DFT results

According to a dielectric-dependent hybrid+SOC, the junction between KTaO3 and SrTi0.25Hf0.75O3, (001) orientation, at the in-plane lattice constant of KTaO3 (remark: this method failed a lab check: barrier for electrons) has a conduction-band offset (second layer minus the first layer) of 1.17 eV. At the r²SCAN+rVV10 level, PtGe2(110) on a LaCuOSe(100) substrate, coincidence cell 4 (remark: this method failed a lab check: work of separation) shows a work of separation W_sep of 0.908 J/m^2. At the r²SCAN+rVV10 with HSE06 band edges level, LiBr(110) on InOF(100) shows a valence-band offset (film minus the substrate) of 1.69 eV and a conduction-band offset (film minus the substrate) of 4.68 eV. According to r²SCAN+rVV10, Fm-3m K2Te(111) on Fd-3m CoCr2O4(111) has a work of separation W_sep of 1.03 J/m^2, a shortest interatomic distance across the interface of 2.46 angstrom and a potential step due to the interface dipole of -2.57 eV. According to r²SCAN+rVV10, ZrC(100) on a NbSi2(10-10) substrate has a work of separation W_sep of 2.54 J/m^2, a shortest interatomic distance across the interface of 1.93 angstrom and a Φ(film) − Φ(substrate) of 0.371 eV. At the r²SCAN+rVV10 with HSE06 band edges level, Pnma LaGaO3(110) on Pbcm PbO(100) shows a valence-band offset (film minus the substrate) of -1.45 eV and a conduction-band offset (film minus the substrate) of 1.15 eV. According to r²SCAN+rVV10, WB2(0001) on a MgTe(10-10) substrate, coincidence cell 3 has a shortest interatomic distance across the interface of 2.74 angstrom and a potential step due to the interface dipole of 0.328 eV. At the r²SCAN with HSE06 band edges level, Y on amorphous ZrO2 (remark: a learned potential made the glass; doubtful) shows a hole Schottky barrier of 4.34 eV. According to HSE06+SOC, In0.75Ga0.25As0.5P0.5/In0.625Ga0.375As0.5P0.5 on InP(001) has a conduction-band offset (second layer minus the first layer) of 0.0622 eV, a valence-band offset (first layer minus the second layer) of -0.0429 eV, a calculated bandgap of the first layer of 0.960 eV and a calculated bandgap of the second layer of 0.980 eV. According to r²SCAN+rVV10 with HSE06 band edges, cubic C(110) on B6O(01-12) has a valence-band offset (film minus the substrate) of -0.693 eV and a conduction-band offset (film minus the substrate) of 1.81 eV. At the HSE06+SOC level, the junction between Al0.6875In0.3125As and Al0.5Ga0.5As0.625Sb0.375, (001) orientation, at the in-plane lattice constant of In0.375Al0.625As shows a conduction-band offset (second layer minus the first layer) of 0.111 eV, a valence-band offset (first layer minus the second layer) of -0.460 eV, a calculated bandgap of the first layer of 1.83 eV and a calculated bandgap of the second layer of 1.49 eV. According to r²SCAN+rVV10 with HSE06 band edges, ThO2(110) on Si3Ge(112) [diamond structure (110)] has a valence-band offset (film minus the substrate) of -4.33 eV and a conduction-band offset (film minus the substrate) of 0.876 eV. According to r²SCAN+rVV10, LiPb(11-20) on a Li2CN2(101) substrate has a shortest interatomic distance across the interface of 2.12 angstrom and a potential step due to the interface dipole of 1.30 eV. At the r²SCAN+rVV10 with HSE06 band edges level, Tl(0001) on zircon-structured YPO4(100) shows an electron Schottky barrier of 3.04 eV. At the r²SCAN+rVV10 level, Ba2ZnBi2(011) on a rhombohedral InSe(0001) substrate, coincidence cell 2 shows a work of separation W_sep of 0.323 J/m^2, a shortest interatomic distance across the interface of 2.46 angstrom and a potential step due to the interface dipole of -0.681 eV. According to r²SCAN+rVV10, V2AlC(0001) on an Ag(111) substrate has a work of separation W_sep of 3.56 J/m^2, a shortest interatomic distance across the interface of 2.83 angstrom and a Φ(film) − Φ(substrate) of 0.419 eV.